Calculated properties

Calculations on HBr phase III (Cmc21) (-2.4% biaxial strain in the (001) plane) with r2SCAN+D3(BJ) yield a mh* (harmonic average over directions) of 1.138 m0, an energy relative to the unstrained structure of 1.229 meV atom⁻¹ and a mean in-plane stress (negative in compression) of -0.324 GPa.
Calculations on LiAg2PS4 (I-42m) with GGA-PBEsol yield a mh* (harmonic average over directions) of 0.948 m0, a GH of 14.39 GPa, a VRH Young's modulus of 39.48 GPa, an elastic modulus C11 of 62.84 GPa and an elastic modulus C12 of 39.61 GPa.
Calculations on monoclinic Al1 Lu2 O6 Sc1 (C2/m) (uniaxial ε_[010] = +3%, ε⊥ = 0) with r2SCAN+D3(BJ)-ATM yield a mh* (harmonic average over directions) of 1.395 m0.
With GGA-PBEsol, we obtain for orthorhombic Hf1 N1 O2 Sc1 (Imma) (P = 2.5 GPa) a mh* (harmonic average over directions) of 0.289 m0.
With r2SCAN+D3(BJ), we obtain for C13H9BrN2O2Se (P21/c) (remark: doubtful) a mh* (harmonic average over directions) of 6.368 m0.
With mBEEF, we obtain for zinc blende MgSe (F-43m) ([001], [110] shear strain component = +3.38%) a mh* (harmonic average over directions) of 0.657 m0, an energy relative to the unstrained structure of 2.731 meV atom⁻¹ and a τ of 0.989 GPa.
With r2SCAN+D3(BJ), we obtain for triclinic C28H12F4N4O2S2 (P-1) (P = 4 GPa) (remark: doubtful: two programs disagree under rVV10) a mh* (harmonic average over directions) of 0.880 m0.
Calculations on monoclinic C4H12CuN2O4 (P21/c) (P = 2 GPa) with rVV10 (remark: doubtful) yield a mh* (harmonic average over directions) of 5.112 m0.
Calculations on orthorhombic Cd1 Cs1 Lu1 Se3 (Cmcm) with GGA-PBEsol yield a mh* (harmonic average over directions) of 0.430 m0.
Calculations on oxammite (C2H10N2O5) (P = 4 GPa) with TASK (remark: doubtful) yield a mh* (harmonic average over directions) of 3.427 m0.
Calculations on Pb2HgO2Cl2 (C2/m) with r2SCAN meta-GGA yield a mh* (harmonic average over directions) of 1.037 m0.
With GLLB-SC, we obtain for trigonal Cd3 Mg3 S4 Se2 (P3m1) (biaxial ε∥ = -3%, (0001) plane) a mh* (harmonic average over directions) of 0.531 m0.
Calculations on rhombohedral Al1 N7 Sc5 Y1 (R3m) with r2SCAN meta-GGA yield a mh* (harmonic average over directions) of 0.405 m0.
Calculations on hexagonal In1 S2 Sc1 (P63/mmc) (biaxial ε∥ = +1%, (10-10) plane) with MGGAC yield a mh* (harmonic average over directions) of 0.341 m0.
With GGA-PBEsol, we obtain for hexagonal Ca1 O3 Pd1 (P63/mmc) (P = 12 GPa) a mh* (harmonic average over directions) of 1.835 m0.
With TASK, we obtain for rhombohedral C1 O1 Se1 (R3m) (biaxial ε∥ = +1.5%, (10-10) plane) (remark: doubtful) a mh* (harmonic average over directions) of 3.427 m0.
With r2SCAN meta-GGA, we obtain for In2GaN3 (P3m1) a mh* (harmonic average over directions) of 0.170 m0.
Calculations on monoclinic Hg1 Mg1 S2 (C2/c) with r2SCAN meta-GGA yield a mh* (harmonic average over directions) of 0.796 m0, a GH of 13.85 GPa, a VRH Young's modulus of 36.03 GPa, a Poisson's ratio from the Hill-averaged bulk and shear moduli of 0.301 and a polycrystalline longitudinal elastic wave velocity vl of 2.995 km s⁻¹.
With GGA-PBEsol, we obtain for Sr4Hf3O10 (I4/mmm) (+1% biaxial strain in the (110) plane) a mh* (harmonic average over directions) of 1.346 m0, an energy relative to the unstrained structure of 2.290 meV atom⁻¹ and a mean in-plane stress (negative in compression) of 2.741 GPa.
Calculations on SrCu2O2 (I41/amd) (+1.5% biaxial strain in the (100) plane) with r2SCAN meta-GGA yield a mh* (harmonic average over directions) of 0.808 m0, an energy relative to the unstrained structure of 3.305 meV atom⁻¹ and a mean in-plane stress (negative in compression) of 2.485 GPa.
Calculations on C4H9PO4Se (Pc) with r2SCAN+D3(BJ) yield a mh* (harmonic average over directions) of 1.474 m0.
With r2SCAN+D3(BJ), we obtain for C16H6S6 (C2/c) (at 3 GPa) a mh* (harmonic average over directions) of 0.950 m0.
With GGA-PBEsol, we obtain for trigonal Ca1 O6 Se1 Zr1 (P312) (biaxial ε∥ = +0.8%, (11-20) plane) (remark: doubtful) a mh* (harmonic average over directions) of 5.849 m0.
With SCAN, we obtain for tetragonal Ga1 K1 S4 Si1 (I-4) a mh* (harmonic average over directions) of 1.714 m0.
Calculations on Nb2MoO8 (Cmm2) (+3% biaxial strain in the (001) plane) with MGGAC yield a mh* (harmonic average over directions) of 2.485 m0.
With r2SCAN meta-GGA, we obtain for chalcopyrite CuAlSe2 (I-42d) (+1% uniaxial strain along [001]) a mh* (harmonic average over directions) of 0.492 m0, an energy relative to the unstrained structure of 0.354 meV atom⁻¹ and a σ (uniaxial, tension positive) of 0.560 GPa.
With GGA-PBEsol, we obtain for Na2FeC5N6H4O3 (Pnnm) (-2% biaxial strain in the (001) plane) (remark: doubtful) a mh* (harmonic average over directions) of 5.278 m0.
Calculations on rhombohedral Ga1 In1 Mg1 O4 (R3m) (+1.6% equibiaxial strain in (0001), other strain components zero) with r2SCAN meta-GGA (remark: doubtful) yield a mh* (harmonic average over directions) of 2.922 m0.
With GLLB-SC, we obtain for tetragonal C1 Se2 (P42/mnm) (P = 3 GPa) (remark: doubtful) a mh* (harmonic average over directions) of 0.593 m0.
With r2SCAN+D3(BJ)-ATM, we obtain for monoclinic C16 F8 I2 (P21/c) (P = 2 GPa) a mh* (harmonic average over directions) of 2.709 m0.
With TASK, we obtain for trigonal Pb3 Se5 Te1 Zn3 (P3m1) a mh* (harmonic average over directions) of 0.397 m0.
With r2SCAN+D3(BJ), we obtain for monoclinic C4 S6 (P21/c) (biaxial ε∥ = -3%, (010) plane) a mh* (harmonic average over directions) of 1.853 m0.